With r²SCAN on r²SCAN+rVV10 geometries, we obtain for a C atom (bonded to O and W, and to 2 Co of the surface; one of 3 alike) of intact adsorbed W(CO)6 on pristine cobalt (0001) substrate (adsorbed at a surface density of 1.19 × 10¹⁴ per cm²) (remark: at best metastable, as a reacted form is lower) a Bader charge of C (ground state) of 0.54 e, a Bader charge of C (with the core hole, counting its charge) of -0.16 e and an adsorbate's gain of Bader electrons with the core hole (which overstates the charge transfer) of 1.08.
With r²SCAN on r²SCAN+rVV10 geometries, we obtain for a C atom (in C5H4N; bonded to N and C, and to O of the surface) of reacted pyridine (split into C5H4N (on O and Pt) and H (on Pt)) on p(2×2)-O/Pt(111) (0.25 ML, fcc hollow) (adsorbed at a surface density of 0.94 × 10¹⁴ per cm²) (remark: other products may be lower) a Bader charge of C (ground state) of 1.21 e, a Bader charge of C (with the core hole, counting its charge) of -0.05 e and an adsorbate's gain of Bader electrons with the core hole (which overstates the charge transfer) of 1.15.
With DFT (r2SCAN), we obtain for C on Al's site next to Y on Al's site in α-Al2O3 (R-3c) (charge -1, atom: C with 3 O at 1.47 to 1.52 Å and 1 Al at 2.07 Å, part of the defect) a Bader charge of C (ground state) of 0.87 e.
With r²SCAN on r²SCAN+rVV10 geometries, we obtain for a C atom (bonded to H and 2 C; C-C 1.34 to 1.48 Å; one of 2 alike) of intact adsorbed aniline on adsorbate-free Si(111) (2×2) surface with adatoms and rest atoms (adsorbed at a surface density of 0.65 × 10¹⁴ per cm²) (remark: the real surface's full reconstruction is left out) a Bader charge of C (ground state) of -0.02 e and a range of the initial-state C 1s shifts over the like atoms (highest less lowest) of 0.06 eV.